First-principles data

At the r2SCAN level, the prismatic stacking fault on (11-20) in BeO (P63mc) (with a shift of 1/2[1-101], repeated every 30 Å) (remark: not checked against measurements) shows a theoretical band-gap shrinkage of 0.349 eV, a valence band maximum relative to that of the perfect crystal of 0.053 eV and a conduction band minimum relative to that of the pristine bulk of -0.296 eV.

According to r2SCAN, the inversion domain boundary of the type IDB* on (10-10) in AlN (P63mc) (under 3% compressive strain along the plane's normal, counting the work against that constant stress, repeated every 28 Å) (remark: not checked against measurements) has a theoretical band-gap shrinkage of 0.100 eV, a valence band maximum relative to that of the perfect crystal of 0.086 eV and a conduction band minimum relative to that of the pristine bulk of -0.015 eV.

According to r2SCAN, the shifted (110) antiphase boundary in InP (F-43m, No. 216) (laterally translated relative to the ideal structure, repeat distance of 30 Å) (remark: not checked against measurements; a shift away from the gap comes only from the repetition) has a theoretical band-gap shrinkage of 0.113 eV, a valence band maximum relative to that of the perfect crystal of 0.147 eV and a conduction band minimum relative to that of the pristine bulk of 0.034 eV.

At the r2SCAN level, the (110) antiphase boundary in ZnTe (F-43m, No. 216) (offset in-plane from the ideal structure, fixed normal stress giving 3% compression along the normal, incl. work against it, fault separation d = 30 Å) (remark: not checked against measurements) shows a theoretical band-gap shrinkage of 0.979 eV, a valence band maximum relative to that of the perfect crystal of 0.508 eV and a conduction band minimum relative to that of the pristine bulk of -0.471 eV.

According to r2SCAN, the shifted (110) antiphase boundary in InAs (F-43m, No. 216) (laterally translated relative to the ideal structure, repeat distance of 30 Å) (remark: not checked against measurements; a shift away from the gap comes only from the repetition) has a theoretical band-gap shrinkage of 0.055 eV, a valence band maximum relative to that of the perfect crystal of 0.136 eV and a conduction band minimum relative to that of the pristine bulk of 0.080 eV.

According to TASK on r²SCAN geometries, the intrinsic stacking fault (ISF) on (111) in AlAs (F-43m, No. 216) (2% biaxial compressive strain in the plane, periodic repeat of 46 Å) (remark: not checked against measurements; a shift away from the gap comes only from the repetition) has a theoretical band-gap shrinkage of -0.025 eV, a valence band maximum relative to that of the perfect crystal of 0.020 eV and a conduction band minimum relative to that of the pristine bulk of 0.044 eV.

At the TASK on r²SCAN geometries level, the intrinsic stacking fault (ISF) on (111) in AlSb (F-43m, No. 216) (2% biaxial compressive strain in the plane, periodic repeat of 50 Å) (remark: not checked against measurements; a shift away from the gap comes only from the repetition) shows a theoretical band-gap shrinkage of -0.011 eV, a valence band maximum relative to that of the perfect crystal of 0.020 eV and a conduction band minimum relative to that of the pristine bulk of 0.030 eV.

According to TASK on r²SCAN geometries, the inclusion of four hexagonally stacked layers on (111) in BAs (F-43m) (both faces together, repeated every 53 Å) (remark: not checked against measurements; a shift away from the gap comes only from the repetition) has a theoretical band-gap shrinkage of 0.067 eV, a valence band maximum relative to that of the perfect crystal of 0.106 eV and a conduction band minimum relative to that of the pristine bulk of 0.039 eV.